DFT results

When Au migration by the vacancy mechanism in C54 TiSi2 (Fddd) (path: the lowest for long-range travel along one line, on Ti's site, paired with a vacancy of Ti) is calculated with DFT (PBEsol) (remark: a rival form or path lies close; not checked against measurements), the lowest principal component of the activation elastic dipole tensor, transition state minus the orientation average of the ground state (positive if the crystal expands) is -0.7 eV, the middle principal value of the elastic dipole difference between the transition state and the orientational average of the ground state, positive for expansion is 5.9 eV and the largest eigenvalue of ΔP_ij = P_ij(saddle) − ⟨P_ij(ground state)⟩ averaged over orientations (positive for lattice expansion) is 18.3 eV.

When diffusion of interstitial Mg in cubic boron arsenide (path: the lowest for long-range travel, charge +2) is calculated with r2SCAN meta-GGA (remark: not checked against measurements), the lowest principal component of the activation elastic dipole tensor, transition state minus the orientation average of the ground state (positive if the crystal expands) is -5.8 eV, the middle principal value of the elastic dipole difference between the transition state and the orientational average of the ground state, positive for expansion is 8.3 eV and the largest eigenvalue of ΔP_ij = P_ij(saddle) − ⟨P_ij(ground state)⟩ averaged over orientations (positive for lattice expansion) is 8.3 eV.

We ran HSE06 hybrid DFT on diffusion of interstitial Cr in α-quartz silicon dioxide (P3221, No. 154) (path: the lowest for long-range travel along one line, charge 0) (remark: a rival form or path lies close; the supercell may bias an open shell's anisotropy; not checked against measurements) and found that its lowest principal component of the activation elastic dipole tensor, transition state minus the orientation average of the ground state (positive if the crystal expands) is -9.0 eV, its middle principal value of the elastic dipole difference between the transition state and the orientational average of the ground state, positive for expansion is -0.2 eV and its largest eigenvalue of ΔP_ij = P_ij(saddle) − ⟨P_ij(ground state)⟩ averaged over orientations (positive for lattice expansion) is 0.9 eV.

We ran DFT (PBEsol) on diffusion of interstitial Mg in β-silicon nitride (path: the lowest for long-range travel along one line, charge +2) (remark: not checked against measurements) and found that its lowest principal component of the activation elastic dipole tensor, transition state minus the orientation average of the ground state (positive if the crystal expands) is -0.5 eV, its middle principal value of the elastic dipole difference between the transition state and the orientational average of the ground state, positive for expansion is 0.4 eV and its largest eigenvalue of ΔP_ij = P_ij(saddle) − ⟨P_ij(ground state)⟩ averaged over orientations (positive for lattice expansion) is 0.4 eV.

We ran HSE06 hybrid DFT on Ga migration by the interstitial mechanism in bixbyite In2O3 (Ia-3) (path: the lowest for long-range travel, charge +3) (remark: a rival form or path lies close; not checked against measurements) and found that its lowest principal component of the activation elastic dipole tensor, transition state minus the orientation average of the ground state (positive if the crystal expands) is -13.8 eV, its middle principal value of the elastic dipole difference between the transition state and the orientational average of the ground state, positive for expansion is -0.1 eV and its largest eigenvalue of ΔP_ij = P_ij(saddle) − ⟨P_ij(ground state)⟩ averaged over orientations (positive for lattice expansion) is 1.6 eV.

We ran HSE06 hybrid DFT on F migration by the interstitial mechanism in monoclinic HfO2 (P21/c) (path: the lowest for long-range travel within one plane, charge -1) (remark: not checked against measurements) and found that its lowest principal component of the activation elastic dipole tensor, transition state minus the orientation average of the ground state (positive if the crystal expands) is 4.1 eV, its middle principal value of the elastic dipole difference between the transition state and the orientational average of the ground state, positive for expansion is 15.0 eV and its largest eigenvalue of ΔP_ij = P_ij(saddle) − ⟨P_ij(ground state)⟩ averaged over orientations (positive for lattice expansion) is 19.5 eV.

We ran r2SCAN meta-GGA on Sn migration by the vacancy mechanism in alpha-Ti (P63/mmc) (path: the lowest for long-range travel within one plane, on Ti's site, paired with a vacancy of Ti) (remark: a rival form or path lies close; the same calculation in PBEsol missed its lab check) and found that its lowest principal component of the activation elastic dipole tensor, transition state minus the orientation average of the ground state (positive if the crystal expands) is -6.0 eV, its middle principal value of the elastic dipole difference between the transition state and the orientational average of the ground state, positive for expansion is -0.4 eV and its largest eigenvalue of ΔP_ij = P_ij(saddle) − ⟨P_ij(ground state)⟩ averaged over orientations (positive for lattice expansion) is 5.3 eV.

When Li migration by the interstitial mechanism in zinc-blende InP (F-43m) (path: the lowest for long-range travel, charge +1) is calculated with DFT (PBEsol) (remark: the same calculation in r2SCAN missed its lab check), the lowest principal component of the activation elastic dipole tensor, transition state minus the orientation average of the ground state (positive if the crystal expands) is -0.6 eV, the middle principal value of the elastic dipole difference between the transition state and the orientational average of the ground state, positive for expansion is 1.2 eV and the largest eigenvalue of ΔP_ij = P_ij(saddle) − ⟨P_ij(ground state)⟩ averaged over orientations (positive for lattice expansion) is 1.2 eV.

We ran DFT (PBEsol) on vacancy-mediated Mg diffusion on the Co sublattice in alpha-cobalt (path: the lowest for long-range travel) (remark: a rival form or path lies close; the same calculation in RPBE missed its lab check) and found that its lowest principal component of the activation elastic dipole tensor, transition state minus the orientation average of the ground state (positive if the crystal expands) is -3.3 eV, its middle principal value of the elastic dipole difference between the transition state and the orientational average of the ground state, positive for expansion is 3.5 eV and its largest eigenvalue of ΔP_ij = P_ij(saddle) − ⟨P_ij(ground state)⟩ averaged over orientations (positive for lattice expansion) is 5.9 eV.

When diffusion of interstitial Hf in monoclinic zirconium dioxide (P21/c, No. 14) (path: the lowest for long-range travel along one line, charge +4) is calculated with DFT (PBEsol) (remark: a rival form or path lies close; not checked against measurements), the lowest principal component of the activation elastic dipole tensor, transition state minus the orientation average of the ground state (positive if the crystal expands) is -4.8 eV, the middle principal value of the elastic dipole difference between the transition state and the orientational average of the ground state, positive for expansion is 10.1 eV and the largest eigenvalue of ΔP_ij = P_ij(saddle) − ⟨P_ij(ground state)⟩ averaged over orientations (positive for lattice expansion) is 18.3 eV.

When diffusion of interstitial Hf in germanium (path: the lowest for long-range travel, charge +2) is calculated with HSE06 hybrid DFT (remark: the same calculation in r2SCAN missed its lab check), the lowest principal component of the activation elastic dipole tensor, transition state minus the orientation average of the ground state (positive if the crystal expands) is 4.8 eV, the middle principal value of the elastic dipole difference between the transition state and the orientational average of the ground state, positive for expansion is 6.6 eV and the largest eigenvalue of ΔP_ij = P_ij(saddle) − ⟨P_ij(ground state)⟩ averaged over orientations (positive for lattice expansion) is 6.6 eV.

We ran DFT (PBEsol) on diffusion of interstitial Au in zinc-blende SiGe (an ordered alloy, path: the lowest for long-range travel, charge -1) (remark: a rival form or path lies close; not checked against measurements) and found that its lowest principal component of the activation elastic dipole tensor, transition state minus the orientation average of the ground state (positive if the crystal expands) is -10.5 eV, its middle principal value of the elastic dipole difference between the transition state and the orientational average of the ground state, positive for expansion is 5.4 eV and its largest eigenvalue of ΔP_ij = P_ij(saddle) − ⟨P_ij(ground state)⟩ averaged over orientations (positive for lattice expansion) is 5.4 eV.

We ran r2SCAN meta-GGA on W migration by the vacancy mechanism in Nb (Im-3m) (path: the lowest for long-range travel, on Nb's site, paired with a vacancy of Nb) (remark: a rival form or path lies close; an unconfirmed saddle; the same calculation in PBEsol missed its lab check) and found that its lowest principal component of the activation elastic dipole tensor, transition state minus the orientation average of the ground state (positive if the crystal expands) is -6.0 eV, its middle principal value of the elastic dipole difference between the transition state and the orientational average of the ground state, positive for expansion is 2.1 eV and its largest eigenvalue of ΔP_ij = P_ij(saddle) − ⟨P_ij(ground state)⟩ averaged over orientations (positive for lattice expansion) is 2.1 eV.

We ran DFT (PBEsol) on S migration by the interstitial mechanism in α-Al2O3 (R-3c) (path: the lowest for long-range travel, charge -2) (remark: a rival form or path lies close; not checked against measurements) and found that its lowest principal component of the activation elastic dipole tensor, transition state minus the orientation average of the ground state (positive if the crystal expands) is -9.8 eV, its middle principal value of the elastic dipole difference between the transition state and the orientational average of the ground state, positive for expansion is -3.9 eV and its largest eigenvalue of ΔP_ij = P_ij(saddle) − ⟨P_ij(ground state)⟩ averaged over orientations (positive for lattice expansion) is 5.6 eV.

When diffusion of interstitial Ag in diamond (carbon) (path: the lowest for long-range travel, charge +1) is calculated with DFT (PBEsol) (remark: the same calculation in r2SCAN missed its lab check), the lowest principal component of the activation elastic dipole tensor, transition state minus the orientation average of the ground state (positive if the crystal expands) is -33.2 eV, the middle principal value of the elastic dipole difference between the transition state and the orientational average of the ground state, positive for expansion is -0.9 eV and the largest eigenvalue of ΔP_ij = P_ij(saddle) − ⟨P_ij(ground state)⟩ averaged over orientations (positive for lattice expansion) is 35.7 eV.

We ran HSE06 hybrid DFT on Ni migration by the interstitial mechanism in β-Ga2O3 (C2/m) (path: the lowest for long-range travel along one line, charge +2) (remark: a rival form or path lies close; the supercell may bias an open shell's anisotropy; not checked against measurements) and found that its lowest principal component of the activation elastic dipole tensor, transition state minus the orientation average of the ground state (positive if the crystal expands) is -15.6 eV, its middle principal value of the elastic dipole difference between the transition state and the orientational average of the ground state, positive for expansion is -6.3 eV and its largest eigenvalue of ΔP_ij = P_ij(saddle) − ⟨P_ij(ground state)⟩ averaged over orientations (positive for lattice expansion) is 5.4 eV.

When vacancy-mediated S diffusion on the N sublattice in gallium(III) nitride (path: the lowest for long-range travel within one plane, charge +2) is calculated with DFT (PBEsol) (remark: the pair may not be bound; a rival form or path lies close; not checked against measurements), the lowest principal component of the activation elastic dipole tensor, transition state minus the orientation average of the ground state (positive if the crystal expands) is -3.6 eV, the middle principal value of the elastic dipole difference between the transition state and the orientational average of the ground state, positive for expansion is 0.2 eV and the largest eigenvalue of ΔP_ij = P_ij(saddle) − ⟨P_ij(ground state)⟩ averaged over orientations (positive for lattice expansion) is 12.6 eV.

When Zr migration by the vacancy mechanism in Au (Fm-3m) (path: the lowest for long-range travel, on Au's site, paired with a vacancy of Au) is calculated with DFT (PBEsol) (remark: this method missed its lab check), the lowest principal component of the activation elastic dipole tensor, transition state minus the orientation average of the ground state (positive if the crystal expands) is -0.4 eV, the middle principal value of the elastic dipole difference between the transition state and the orientational average of the ground state, positive for expansion is 0.8 eV and the largest eigenvalue of ΔP_ij = P_ij(saddle) − ⟨P_ij(ground state)⟩ averaged over orientations (positive for lattice expansion) is 6.6 eV.

We ran r2SCAN meta-GGA on vacancy-mediated Co diffusion on the Ni sublattice in MnP-type nickel monosilicide (path: the lowest for long-range travel along one line) (remark: a rival form or path lies close; not checked against measurements) and found that its lowest principal component of the activation elastic dipole tensor, transition state minus the orientation average of the ground state (positive if the crystal expands) is -1.5 eV, its middle principal value of the elastic dipole difference between the transition state and the orientational average of the ground state, positive for expansion is 2.1 eV and its largest eigenvalue of ΔP_ij = P_ij(saddle) − ⟨P_ij(ground state)⟩ averaged over orientations (positive for lattice expansion) is 12.3 eV.

We ran r2SCAN meta-GGA on diffusion of interstitial Ru in 4H-silicon carbide (path: the lowest for long-range travel within one plane, charge 0) (remark: a rival form or path lies close; not checked against measurements) and found that its lowest principal component of the activation elastic dipole tensor, transition state minus the orientation average of the ground state (positive if the crystal expands) is -9.8 eV, its middle principal value of the elastic dipole difference between the transition state and the orientational average of the ground state, positive for expansion is 1.5 eV and its largest eigenvalue of ΔP_ij = P_ij(saddle) − ⟨P_ij(ground state)⟩ averaged over orientations (positive for lattice expansion) is 26.1 eV.

When diffusion of interstitial B in hafnon (hafnium orthosilicate) (path: the lowest for long-range travel along one line, charge -1) is calculated with r2SCAN meta-GGA (remark: a rival form or path lies close; not checked against measurements), the lowest principal component of the activation elastic dipole tensor, transition state minus the orientation average of the ground state (positive if the crystal expands) is -23.4 eV, the middle principal value of the elastic dipole difference between the transition state and the orientational average of the ground state, positive for expansion is -9.8 eV and the largest eigenvalue of ΔP_ij = P_ij(saddle) − ⟨P_ij(ground state)⟩ averaged over orientations (positive for lattice expansion) is 0.4 eV.

When diffusion of interstitial Cu in cassiterite (stannic oxide) (path: the lowest for long-range travel along one line, charge +2) is calculated with r2SCAN meta-GGA (remark: the supercell may bias an open shell's anisotropy; not checked against measurements), the lowest principal component of the activation elastic dipole tensor, transition state minus the orientation average of the ground state (positive if the crystal expands) is 0.4 eV, the middle principal value of the elastic dipole difference between the transition state and the orientational average of the ground state, positive for expansion is 1.1 eV and the largest eigenvalue of ΔP_ij = P_ij(saddle) − ⟨P_ij(ground state)⟩ averaged over orientations (positive for lattice expansion) is 1.1 eV.

When vacancy-mediated Cu diffusion on the Ta sublattice in α-tantalum metal (path: the lowest for long-range travel) is calculated with RPBE (remark: the same calculation in PBEsol missed its lab check), the lowest principal component of the activation elastic dipole tensor, transition state minus the orientation average of the ground state (positive if the crystal expands) is 2.5 eV, the middle principal value of the elastic dipole difference between the transition state and the orientational average of the ground state, positive for expansion is 2.5 eV and the largest eigenvalue of ΔP_ij = P_ij(saddle) − ⟨P_ij(ground state)⟩ averaged over orientations (positive for lattice expansion) is 3.1 eV.

We ran HSE06 hybrid DFT on vacancy-mediated Ge diffusion on the Ga sublattice in gallium(III) arsenide (path: the lowest for long-range travel, charge -2) (remark: the same calculation in r2SCAN missed its lab check) and found that its lowest principal component of the activation elastic dipole tensor, transition state minus the orientation average of the ground state (positive if the crystal expands) is -3.7 eV, its middle principal value of the elastic dipole difference between the transition state and the orientational average of the ground state, positive for expansion is -1.1 eV and its largest eigenvalue of ΔP_ij = P_ij(saddle) − ⟨P_ij(ground state)⟩ averaged over orientations (positive for lattice expansion) is 5.9 eV.

We ran HSE06 hybrid DFT on vacancy-mediated Y diffusion on the Al sublattice in aluminum nitride (path: the lowest for long-range travel within one plane, charge -3) (remark: a rival form or path lies close; not checked against measurements) and found that its lowest principal component of the activation elastic dipole tensor, transition state minus the orientation average of the ground state (positive if the crystal expands) is -15.5 eV, its middle principal value of the elastic dipole difference between the transition state and the orientational average of the ground state, positive for expansion is 0.8 eV and its largest eigenvalue of ΔP_ij = P_ij(saddle) − ⟨P_ij(ground state)⟩ averaged over orientations (positive for lattice expansion) is 11.6 eV.

When diffusion of interstitial As in zircon (ZrSiO4) (path: the lowest for long-range travel along one line, charge -1) is calculated with r2SCAN meta-GGA (remark: a rival form or path lies close; not checked against measurements), the lowest principal component of the activation elastic dipole tensor, transition state minus the orientation average of the ground state (positive if the crystal expands) is -1.2 eV, the middle principal value of the elastic dipole difference between the transition state and the orientational average of the ground state, positive for expansion is 1.4 eV and the largest eigenvalue of ΔP_ij = P_ij(saddle) − ⟨P_ij(ground state)⟩ averaged over orientations (positive for lattice expansion) is 7.9 eV.

We ran r2SCAN meta-GGA on vacancy-mediated Mg diffusion on the Ta sublattice in WC-type tantalum mononitride (path: the lowest for long-range travel within one plane) (remark: not checked against measurements) and found that its lowest principal component of the activation elastic dipole tensor, transition state minus the orientation average of the ground state (positive if the crystal expands) is -2.6 eV, its middle principal value of the elastic dipole difference between the transition state and the orientational average of the ground state, positive for expansion is -1.6 eV and its largest eigenvalue of ΔP_ij = P_ij(saddle) − ⟨P_ij(ground state)⟩ averaged over orientations (positive for lattice expansion) is 5.3 eV.

We ran RPBE on vacancy-mediated B diffusion on the C sublattice in rock-salt titanium monocarbide (Fm-3m, No. 225) (path: the lowest for long-range travel) (remark: a rival form or path lies close; not checked against measurements) and found that its lowest principal component of the activation elastic dipole tensor, transition state minus the orientation average of the ground state (positive if the crystal expands) is -6.1 eV, its middle principal value of the elastic dipole difference between the transition state and the orientational average of the ground state, positive for expansion is 3.0 eV and its largest eigenvalue of ΔP_ij = P_ij(saddle) − ⟨P_ij(ground state)⟩ averaged over orientations (positive for lattice expansion) is 24.6 eV.

We ran r2SCAN meta-GGA on diffusion of interstitial C in cubic boron nitride (path: the lowest for long-range travel, charge +2) (remark: not checked against measurements) and found that its lowest principal component of the activation elastic dipole tensor, transition state minus the orientation average of the ground state (positive if the crystal expands) is -11.4 eV, its middle principal value of the elastic dipole difference between the transition state and the orientational average of the ground state, positive for expansion is -4.0 eV and its largest eigenvalue of ΔP_ij = P_ij(saddle) − ⟨P_ij(ground state)⟩ averaged over orientations (positive for lattice expansion) is 18.9 eV.

We ran DD-r²SCAN on diffusion of interstitial Ga in A-type lanthana (path: the lowest for long-range travel within one plane, charge +1) (remark: a rival form or path lies close; not checked against measurements) and found that its lowest principal component of the activation elastic dipole tensor, transition state minus the orientation average of the ground state (positive if the crystal expands) is 2.5 eV, its middle principal value of the elastic dipole difference between the transition state and the orientational average of the ground state, positive for expansion is 12.1 eV and its largest eigenvalue of ΔP_ij = P_ij(saddle) − ⟨P_ij(ground state)⟩ averaged over orientations (positive for lattice expansion) is 20.9 eV.

When B migration by the interstitial mechanism in InGaZnO4 (P2/m) (with its cations ordered, path: the lowest for long-range travel along one line, charge +3) is calculated with DFT (PBEsol) (remark: a rival form or path lies close; not checked against measurements), the lowest principal component of the activation elastic dipole tensor, transition state minus the orientation average of the ground state (positive if the crystal expands) is -0.9 eV, the middle principal value of the elastic dipole difference between the transition state and the orientational average of the ground state, positive for expansion is 3.7 eV and the largest eigenvalue of ΔP_ij = P_ij(saddle) − ⟨P_ij(ground state)⟩ averaged over orientations (positive for lattice expansion) is 5.3 eV.

When diffusion of interstitial Si in gallium(III) phosphide (path: the lowest for long-range travel, charge 0) is calculated with r2SCAN meta-GGA (remark: a rival form or path lies close; not checked against measurements), the lowest principal component of the activation elastic dipole tensor, transition state minus the orientation average of the ground state (positive if the crystal expands) is -6.6 eV, the middle principal value of the elastic dipole difference between the transition state and the orientational average of the ground state, positive for expansion is -2.3 eV and the largest eigenvalue of ΔP_ij = P_ij(saddle) − ⟨P_ij(ground state)⟩ averaged over orientations (positive for lattice expansion) is -0.6 eV.